DFT results

* (111)-oriented silicon in which every top surface atom carries one H atom, etch step (*Si)3Si• + SF4(g) → (*Si)3SiF + SF3(g) (the dangling bond taking F from SF4), 1.15 nm² cell: HSE06-D3(BJ)//r²SCAN+rVV10 (remark: not checked against measurements) adsorption energy before reaction (negative if bound) -0.42 eV